## Cs2KMnAs2 (Ibam)
r²SCAN+rVV10 results
net magnetization: 0.7 μ_B/atom

## Al4CuNi2 (R-3m, No. 166)
r2SCAN meta-GGA results
elastic tensor component C11: 252 GPa
elastic tensor component C12: 109 GPa
elastic tensor component C13: 72.7 GPa
elastic tensor component C33: 253 GPa
elastic tensor component C44: 60.7 GPa
elastic tensor component C14: -26.4 GPa